Simulation summary

Y2ScZrSb2 [P-4m2] | r2SCAN | ΔE$_f$: -1.0 eV atom⁻¹